Simulation summary

Q: What does transition-state theory on RPBE//r2SCAN+rVV10 give for the reaction Si-H* + Si2Cl6 → Si-Cl* + SiH(SiCl3)Cl2 (ligand's swap with surface hydrogen; SiCl3 = trichlorosilyl) on H/Si(100)-(2×1) with one H at each end of every dimer (A$_{cell}$ = 1.18 nm²) (remark: not checked against measurements)?
A: The log10 of the rate of crossing the barrier in s⁻¹ (from the gas at 1 Torr, per free site, 100 °C) is -28.4, the log10 of the rate of crossing the barrier in s⁻¹ (from the gas at 1 Torr, per free site, 200 °C) is -22.3, the log10 of the rate of crossing the barrier in s⁻¹ (from the gas at 1 Torr, per free site, 300 °C) is -18.3 and the log10 of the rate of crossing the barrier in s⁻¹ (from the gas at 1 Torr, per free site, 400 °C) is -15.5.

Task: estimate the transition-state theory on RPBE//r2SCAN+rVV10 result for the reaction O-SiHMe2* + H → O-SiHMe(CH2)* + H2 (hydrogen abstraction by a radical; following O-H* + SiH2Me2 → O-SiHMe2* + H2; the grafted Si is bonded to one O of the surface) on SiO$_{2}$(101) (α-cristobalite, 4.9 single silanols/nm²) (A$_{cell}$ = 1.63 nm²) (remark: not checked against measurements).
Answer: log10 of the rate of crossing the barrier in s⁻¹ (from the gas at 1 Torr, per free site, 100 °C) 2.3, log10 of the rate of crossing the barrier in s⁻¹ (from the gas at 1 Torr, per free site, 200 °C) 3.0, log10 of the rate of crossing the barrier in s⁻¹ (from the gas at 1 Torr, per free site, 300 °C) 3.4 and log10 of the rate of crossing the barrier in s⁻¹ (from the gas at 1 Torr, per free site, 400 °C) 3.7

Q: What does transition-state theory on r2SCAN+rVV10 give for the reaction PH3(g) + Cl* → PH2* + HCl(g) (exchange with a surface group; the two bonds swap partners) at a surface Ge atom next to Si on Cl-passivated Si(001)-(2×1) (in-plane supercell area 2.36 nm²) (remark: not checked against measurements)?
A: The log10 of the rate of crossing the barrier in s⁻¹ (from the gas at 1 Torr, per free site, 400 °C) is -2.0, the log10 of the rate of crossing the barrier in s⁻¹ (from the gas at 1 Torr, per free site, 600 °C) is -1.0, the log10 of the rate of crossing the barrier in s⁻¹ (from the gas at 1 Torr, per free site, 800 °C) is -0.3 and the log10 of the rate of crossing the barrier in s⁻¹ (from the gas at 1 Torr, per free site, 1000 °C) is 0.2.